Simulation summary

amorphous Al2O3 with 7.2 OH per nm², reaction C3H7O* + H* → iPrOH at a full inhibitor layer of isopropanol (bound by iPrOH + OH* → C3H7O* + H2O; 3.6 per nm²), 1.11 nm² cell by transition-state theory on r²SCAN+rVV10 (remark: this method missed its lab check on layers' densities and losses; one patch of a glass that a learned potential made; the slab has a lower form) -> kB T² d ln k_fwd/dT at 250 °C 0.76 eV, forward log10 A (A in s⁻¹, 250 °C) 12.6, log10 of the forward rate constant in s⁻¹ at 250 °C 5.3, log10(k_rev/s⁻¹) at 250 °C 9.4, kB T² d ln k_des/dT for the gaseous product at 250 °C 0.86 eV, log10 of the pre-exponential of the product desorption step in s⁻¹ at 250 °C 17.6
a-HfO2 (6.7 OH/nm²), reaction C3H7Cl2OSi* + H* → C3H8Cl2OSi at a full inhibitor layer of trichloro(propyl)silane (bound by Si(nPr)Cl3 + H* → SiC3H7Cl2* + HCl; 2.5 per nm²), lateral cell area: 1.19 nm² by transition-state theory on rev-vdW-DF2//r²SCAN+rVV10 (remark: r2SCAN+rVV10 missed its lab check on layers' densities and losses; one patch of a glass that a learned potential made) -> kB T² d ln k_fwd/dT at 250 °C 1.00 eV, log10 of the forward rate constant in s⁻¹ at 250 °C 3.0, log10(k_rev/s⁻¹) at 250 °C 12.9, kB T² d ln k_des/dT for the gaseous product at 250 °C 1.22 eV, log10 of the desorption rate constant of the gaseous product in s⁻¹ at 250 °C 7.1